Computed values

Crystal  Space group  Functional  Remark  net spin moment [μB/atom]
NbBr₂F₂  Immm, #71  r²SCAN+rVV10  -  0.0
Lu(BF₄)F₂  P4̄2m, #111  DFT (r2SCAN)  -  0.0
LiCu₅Be(BF₄)F₁₂  P1, #1  r²SCAN+rVV10  the magnetic order is undecided  0.0
Cs2Pd3PtH2  R-3m  DFT (r2SCAN)  -  0.0
PbICl  P4/nmm  r²SCAN+rVV10  -  0.0
CaI₃(SCN)  P2₁/m, #11  r²SCAN+rVV10  -  0.0
LiZnGa  P6̄m2, #187  DFT (PBEsol)  -  0.0
BaSrNb₂O₆  P4/mmm, #123  DFT (r2SCAN)  -  0.0
Y₂RuIn  P4/mmm, #123  DFT (r2SCAN)  -  0.0
CaDyS₂  Fd3̄m, #227  DFT (r2SCAN)  4f moments left out  0.0
LaNb₂Si₂C  P4/mmm, #123  r²SCAN+rVV10  -  0.0
calcium metastannate  R3̄, #148  hybrid DFT (HSE06)  -  0.0